Simulation summary

gas-phase reaction SiH3Ph → SiH2 + C6H6 by transition-state theory on CCSD(T)//PBE0-D3(BJ) (remark: not checked against measurements) => log10 of the high-pressure rate constant in s⁻¹ (200 °C) -17.9, log10 of the high-pressure rate constant in s⁻¹ (300 °C) -12.4, log10 of the high-pressure rate constant in s⁻¹ (400 °C) -8.5
gas-phase reaction Sc(OMe)3 → ScH(OMe)2 + HCHO by transition-state theory on ωB97M-V//PBE0-D3(BJ) (remark: not checked against measurements; the saddle lies below the separated products) => log10 of the high-pressure rate constant in s⁻¹ (200 °C) -10.6, log10 of the high-pressure rate constant in s⁻¹ (300 °C) -5.5, log10 of the high-pressure rate constant in s⁻¹ (400 °C) -1.9